Computed values

C at the 70° (10 -6 -4 1)/(8 -6 -2 -9) asymmetric GB in hcp Ru, lowest arrangement found, 3.97 solute atoms per nm² by r2SCAN (remark: not checked against measurements; the solute changed the boundary's structure) -> E_seg relative to the most stable site in bulk Ru, averaged per solute atom (negative if bound) -1.55 eV